Simulation summary

We ran r²SCAN on Au4Zn2AlSn [R-3m] and found that its optical absorption per unit volume of a small spherical particle in water between 400 and 700 nm is 11 μm²/μm³ and its optical absorption per unit volume of a small spherical particle in water between 700 and 1350 nm is 1.6 μm²/μm³.
We ran r²SCAN on monoclinic Zr₄CSe₅ [#12] and found that its optical absorption per unit volume of a small spherical particle in water between 400 and 700 nm is 15 μm²/μm³ and its optical absorption per unit volume of a small spherical particle in water between 700 and 1350 nm is 5.1 μm²/μm³.
We ran r²SCAN on monoclinic SrIrZn₃ [#12] and found that its optical absorption per unit volume of a small spherical particle in water between 400 and 700 nm is 21 μm²/μm³ and its optical absorption per unit volume of a small spherical particle in water between 700 and 1350 nm is 6.4 μm²/μm³.
We ran r²SCAN on orthorhombic Tb₃Au₃Ga₈ [#71] and found that its optical absorption per unit volume of a small spherical particle in water between 400 and 700 nm is 10 μm²/μm³ and its optical absorption per unit volume of a small spherical particle in water between 700 and 1350 nm is 3.3 μm²/μm³.
When Pd5Au2Sn [I4/mmm] is calculated with r²SCAN, the optical absorption per unit volume of a small spherical particle in water between 400 and 700 nm is 18 μm²/μm³ and the optical absorption per unit volume of a small spherical particle in water between 700 and 1350 nm is 3.6 μm²/μm³.
We ran r²SCAN on tetragonal Ce₂SnH₂ [#139] and found that its optical absorption per unit volume of a small spherical particle in water between 400 and 700 nm is 16 μm²/μm³ and its optical absorption per unit volume of a small spherical particle in water between 700 and 1350 nm is 5.2 μm²/μm³.
When orthorhombic BaSr₂Pd [#63] is calculated with r²SCAN+rVV10, the optical absorption per unit volume of a small spherical particle in water between 400 and 700 nm is 40 μm²/μm³ and the optical absorption per unit volume of a small spherical particle in water between 700 and 1350 nm is 7.6 μm²/μm³.
When tetragonal SrSbSe₂F [#129] is calculated with r²SCAN+rVV10, the optical absorption per unit volume of a small spherical particle in water between 400 and 700 nm is 23 μm²/μm³ and the optical absorption per unit volume of a small spherical particle in water between 700 and 1350 nm is 3.3 μm²/μm³.
We ran r²SCAN on tetragonal ZnInGa₆ [#123] and found that its optical absorption per unit volume of a small spherical particle in water between 400 and 700 nm is 2.0 μm²/μm³ and its optical absorption per unit volume of a small spherical particle in water between 700 and 1350 nm is 0.69 μm²/μm³.
We ran r²SCAN on rhombohedral Fe₆Co [#148] and found that its optical absorption per unit volume of a small spherical particle in water between 400 and 700 nm is 15 μm²/μm³ and its optical absorption per unit volume of a small spherical particle in water between 700 and 1350 nm is 5.9 μm²/μm³.
When BaMnGa2Ge [P4/mmm] is calculated with r²SCAN, the optical absorption per unit volume of a small spherical particle in water between 400 and 700 nm is 12 μm²/μm³ and the optical absorption per unit volume of a small spherical particle in water between 700 and 1350 nm is 4.1 μm²/μm³.
We ran r²SCAN on monoclinic Mg₂InSi [#11] and found that its optical absorption per unit volume of a small spherical particle in water between 400 and 700 nm is 8.8 μm²/μm³ and its optical absorption per unit volume of a small spherical particle in water between 700 and 1350 nm is 4.3 μm²/μm³.
We ran r²SCAN on Ti4AuGaN2 [P-6m2] and found that its optical absorption per unit volume of a small spherical particle in water between 400 and 700 nm is 15 μm²/μm³ and its optical absorption per unit volume of a small spherical particle in water between 700 and 1350 nm is 4.4 μm²/μm³.
When monoclinic La₅Ir₂Zn₅ [#12] is calculated with r²SCAN, the optical absorption per unit volume of a small spherical particle in water between 400 and 700 nm is 20 μm²/μm³ and the optical absorption per unit volume of a small spherical particle in water between 700 and 1350 nm is 5.5 μm²/μm³.
When orthorhombic La₄NTeSe₂ [#63] is calculated with r²SCAN+rVV10, the optical absorption per unit volume of a small spherical particle in water between 400 and 700 nm is 14 μm²/μm³ and the optical absorption per unit volume of a small spherical particle in water between 700 and 1350 nm is 18 μm²/μm³.
When tetragonal Sr₂AuSn [#123] is calculated with r²SCAN, the optical absorption per unit volume of a small spherical particle in water between 400 and 700 nm is 31 μm²/μm³ and the optical absorption per unit volume of a small spherical particle in water between 700 and 1350 nm is 5.7 μm²/μm³.